Compound, Space group, Method, Volume [Å³/atom]
Mo1 Ti2 Zn1, "Fm-3m, No. 225", vdW-DF2, 17